First-principles data

Formula & Space group & Case & Theory & Remark & Result \\
\hline
o-hafnia & Pca2$_{1}$, orthorhombic & titanium interstitial, with the pure elements as reservoirs & rev-vdW-DF2 with HSE06 band edges & a lower state may be missing; not checked against measurements & midgap formation energy 2.45 eV; favoured charge state with the Fermi energy at the middle of the band gap 3 e \\
4H-silicon carbide & - & boron substituting for carbon paired with the oxygen interstitial, 4H polytype, charge +2, spin 1/2, on the quasi-cubic site of C, about Cs symmetry, nucleus: Si with 4 C at 1.88 to 1.90 Å, 2.91 Å from the atom with the most spin & hybrid DFT (HSE06) & the isotropic part lacks core polarization & eigenvalue of A(²⁹Si) closest to zero 3.13 MHz; median-magnitude eigenvalue of A(²⁹Si) 9.52 MHz; ²⁹Si A-tensor eigenvalue of greatest magnitude 10.5 MHz \\